HSE06 predicts that the (21-34) La6MoO12 surface (R-3) (terminated by 2 O, with La6MoO8 beneath, from the bulk band edges) has an E_vac − E_VBM of 5.71 eV. r2SCAN gives the (11-1) surface of CuAlTeS (Cc) (ending in Cu over S, from the bulk band edges) an E_vac − E_VBM of 5.11 eV. HSE06 gives palladium diffusing interstitially in zinc-blende ZnS (q = 0) (remark: this method missed its lab check) a three-dimensional diffusion barrier of 0.44 eV. r2SCAN predicts that the (010) AgCrF7 surface (Pnma) (terminated by 2 F, with AgCrF3 beneath) has a magnetic moment within the atomic spheres of the uppermost Ag atoms of 0.44 μB and a magnetic moment within the atomic spheres of the uppermost Cr atoms of 0.85 μB. HSE06 gives aluminum diffusing interstitially in ordered crystalline indium gallium zinc oxide (q = +3) (remark: r2SCAN's barrier changed by +0.46 eV from the smaller supercell to the larger, so it may not be converged in the cell's size; In r2SCAN a form with the displaced host atom further from the guest, or the host further rearranged, lies up to 0.2 eV below the lowest compact form) a migration energy along [0 1 0] of 1.47 eV. r2SCAN gives Mn on Ga's site next to interstitial Ga in wurtzite GaN (P63mc) (remark: Mn_Ga–Ga_i(+2) has rearranged away from the named sites) a complex binding energy for Mn_Ga^-1 + Ga_i^+3 → (Mn_Ga-Ga_i)^+2 (> 0 is attractive) of 3.71 eV. r2SCAN gives a dilute Ni solute in delta-tungsten mononitride (remark: it replaces W; with a chemical potential of 0.0 eV for the replaced atom) an enthalpy of dissolution of the solute from its elemental form of -1.15 eV. r²SCAN with HSE06 band edges predicts that a V_O center in Dy(IO3)3 (dysprosium(III) iodate) (P2_1/c) (crystallographic site 4e, x/a = 0.22, y/b = 0.21, z/c = 0.82) (remark: further charges may be stable) has an E_ZPL (electron capture, initial charge +1) of 2.83 eV, a relaxation energy for electron capture in charge state +1 of 1.02 eV, a mean phonon energy of the q → q − 1 electron-capture transition with q = +1 of 52 meV, a classical barrier height E_b for radiationless electron capture at defect charge +1 of 0.80 eV, an emission peak energy for radiative electron capture in charge state +1 of 1.81 eV and a 300 K emission peak width (FWHM) for capture of a CBM electron by the +1 charge state of 0.62 eV. r²SCAN+rVV10 predicts that the (100) Ag3BiTe4 surface (C2/m) (Te-terminated, with 2 Ag beneath and, on the other side, AgBiTe2-terminated, with Te beneath) has an avg. surface energy γ_s of 0.47 J/m^2 and a mean surface stress (f_xx + f_yy)/2 (tension positive) of 1.0 N/m. r²SCAN with HSE06 band edges gives a V_Sr center in O6PtSr3Zn (R-3c) (remark: further charges may be stable) a trap level E_t − E_v (-1/-2) of 1.02 eV and a trap depth E_c − E_t (-1/-2) of 3.38 eV. r2SCAN predicts that the (100) F3In2 surface (C2/m) (In-terminated, with F beneath, from the bulk band edges) has an electron affinity of 3.55 eV. HSE06 gives AmIF (P4/nmm) a calculated E_g (monolayer) of 2.83 eV.